Computed values

Formula, Space group, System, Method, Result
Zr₄NiCu, "P4/mmm, tetragonal", -, DFT-r2SCAN, calculated band gap 0.00 eV
ScYS₃, "R3c, rhombohedral", -, revPBE0, calculated smallest direct gap 3.941 eV
TiTa₂AlC₂, "P6₃/mmc, hexagonal", cell parameters taken from TiMo₂AlC₂, DFT-r2SCAN, phonon-limited resistivity at 300 K 18.1 μΩ cm
In5NP2As2, R3m, at 2 GPa, DFT-r2SCAN, lowest optical phonon at the zone centre (negative if imaginary) 31.53 cm⁻¹